DFT results

## HfZrO4 (space group Pc), Cr on Hf's site, polar orthorhombic phase, Hf and Zr in alternate (001) planes, charge -2, spin 2, about C1 symmetry, nucleus: Zr with 7 O at 2.05 to 2.24 Å, 3.39 Å from the atom with the most spin
DD-PBE0 on HSE06 geometries results
remark: hardly checked against measurements for such a metal; the isotropic part is numerically unsure by about 3 MHz; the isotropic part lacks core polarization
isotropic hyperfine parameter a for zirconium-91: -1.00 MHz

## CuCl(110) surface, ligand transfer Cl* + BBr3 → Br* + BClBr2, which hands Br to a top Cu atom (originally bonded to 3 Cl), lateral cell area of 1.60 nm²
r2SCAN+rVV10 results
remark: the ligand ends on another atom; the whole slab distorted, so it may not be the real surface
ZPE(separated products) − ZPE(separated reactants): 0.01 eV

## Ga adatom on free-standing monolayer 2H-MoS₂
rev-vdW-DF2 results
remark: depends on the cell's size; a carrier spreads over the cell; not checked against measurements
binding energy of the free neutral atom to the sheet (positive if bound): 1.42 eV

## SiH₃Br* → SiH₃* + Br* on the Mo/Si-terminated (110) surface of tetragonal MoSi₂
r2SCAN+rVV10//rev-vdW-DF2 results
remark: the same calculation in rev-vdW-DF2 missed its lab check; it probably has a faster way to split
transition-state energy relative to the adsorbed reactant: 0.07 eV
transition-state energy relative to the gas-phase reactant: -1.73 eV

## clean GaN(10-10) surface, ordered monolayer of the sulfonic acid C10H5F17O3S (R-SO3H → RSO3* + H*, R = 1H,1H,2H,2H-perfluorodecyl, H* on a surface anion), surface density 2.03 molecules per nm², 1 in each cell
BEEF-vdW on rev-vdW-DF2 geometries results
remark: this kind of calculation missed its lab check; such changes were mostly too negative
work function shift ΔΦ on coating (vacuum-level step, excluding band bending): 0.52 eV

## α-cristobalite SiO2(101) with 4.9 single silanols per nm², band of the bend of CH bonded to two C and O (mixed with the umbrella of CH3 bonded to C; 3 modes per cell) at the reacting site after the step O-SiMe3* + [AlMe2(OiPr)]2 → O-Al2Me3(OiPr)2* + SiMe4 (earlier: SiMe3(NMe2) binds at O-H and loses NMe2 as HNMe2), 1.6 nm² cell
PBEsol results
remark: not checked against measurements; the product may have lower forms; rough, from few k-points
IR intensity per cell summed over both in-plane directions: 6.7 km/mol

## bare Pt(111), ordered monolayer of the phosphonic acid C6H2F5O3P (R-PO(OH)2 → RPO3H* + ½ H2, R = pentafluorophenyl), 3.75 molecules per nm², 2 per cell
optB88-vdW on rev-vdW-DF2 geometries results
remark: not checked against measurements; includes a rearrangement of the surface
SAM formation energy per molecule vs the unfunctionalized surface and gas-phase precursor (negative if exothermic): -1.54 eV

## nickel film growth reaction Ni(CH₂CHCH₂)₂(g) + 3 N₂H₄(g) → Ni(s) + 6 HCN(g) + 8 H₂(g)
r2SCAN+rVV10//rev-vdW-DF2 results
remark: this method missed its lab check, putting depositions too far uphill
electronic energy of reaction: 7.30 eV
thermodynamic driving force as ΔG of reaction at 200 °C, each gas at 1 bar: -1.21 eV
thermodynamic driving force as ΔG of reaction at 300 °C, each gas at 1 bar: -2.56 eV
thermodynamic driving force as ΔG of reaction at 400 °C, each gas at 1 bar: -3.93 eV

## hydroxylated α-Al₂O₃(0001) surface with 15.3 bridging OH groups per nm², band of the bend of CH bonded to two C (the 7th highest in wavenumber of 9 such; one mode per cell) at the reacting site after the step O-H* + SiPh(OMe)3 → O-SiPh(OMe)2* + MeOH, lateral cell size 1.4 nm²
PBEsol results
remark: such values missed their lab check in r2SCAN+rVV10; the product may have lower forms
wave number (harmonic): 841 cm-1

## Te_Se substitution with a neighbouring V_Se on the far side of free-standing 1L 2H-WSe₂
HSE06 results
stable charge state at midgap Fermi level: 0.00 e
most positive thermodynamically stable charge: 0.00 e
smallest stable q (signed): -1 e

## amorphous In-Ga oxide (In:Ga = 1:2), O atom (neighbours Ga at 1.85 Å (which has 5 O), Ga at 1.91 Å (3 O), In at 2.12 Å (6 O); 2.61 Å from the defect) at an O vacancy holding one H (charge -1; as H on metal; the missing O was bonded to 2 Ga; nearest metals Ga at 1.4 Å, Ga at 1.7 Å, Ga at 2.6 Å, In at 2.9 Å and In at 3.5 Å)
LAK ΔSCF on r2SCAN geometries results
remark: not checked against measurements; a learned potential made the glass; metals trap two of the electrons, and in HSE06 such forms are almost never as stable as charge +1; without the cell's charged background, about 0.2 eV higher per unit of positive charge
XPS chemical shift ΔE_b of the O 1s level relative to its mean in the defect-free film: -0.47 eV

## pristine (111) facet of Cu, ordered monolayer of the phosphonic acid C4H11O3P (R-PO(OH)2 → RPO3* + H2, R = butyl)
optB88-vdW on rev-vdW-DF2 geometries results
remark: not checked against measurements; a small difference, which magnifies errors; at one density or more, the molecules pull a cation off the surface, and may etch it
reaction energy per additional molecule as coverage goes from 4.55 to 5.21 nm⁻² (negative if favourable): 0.1 eV